Calculated properties

amorphous In-Ga-Zn oxide (In:Ga:Zn = 2:1:3), In atom (bonded to 6 O at 2.10 to 2.58 Å), defect-free, quenched sample 6
functional: r²SCAN
remark: such values missed their lab check, which had only other elements; a learned potential made the glass
¹¹⁵In quadrupole coupling C_Q (eQV_zz/h): 183 MHz
quadrupolar asymmetry parameter η_Q: 0.41

In-Ga-O in the amorphous phase (In:Ga at. ratio 2:1), In atom (bonded to 6 O; 3.81 Å from the defect) at an O vacancy holding one H (charge +1; as H on metal; the missing O was bonded to 2 In and 1 Ga; nearest metals Ga at 1.9 Å, In at 2.3 Å, In at 2.6 Å, In at 3.2 Å and In at 3.4 Å)
functional: LAK on r2SCAN geometries
remark: such values missed their lab check, which had only other elements; a learned potential made the glass
¹¹⁵In quadrupole coupling C_Q (eQV_zz/h): 215 MHz

amorphous oxide with a metal composition of In:Ga:Zn = 3:2:1, In atom (bonded to 5 O at 2.06 to 2.25 Å), defect-free, melt-quenched sample 5
functional: r²SCAN
remark: such values missed their lab check, which had only other elements; a learned potential made the glass
¹¹⁵In quadrupole coupling C_Q (eQV_zz/h): 273 MHz
quadrupolar asymmetry parameter η_Q: 0.29

amorphous oxide with a metal composition of In:Ga:Zn = 3:1:1, In atom (bonded to 5 O at 2.11 to 2.17 Å), defect-free, melt-quenched sample 8
functional: r²SCAN
remark: such values missed their lab check, which had only other elements; a learned potential made the glass; the sign means little, as η is near 1
¹¹⁵In quadrupole coupling C_Q (eQV_zz/h): -132 MHz
quadrupolar asymmetry parameter η_Q: 0.96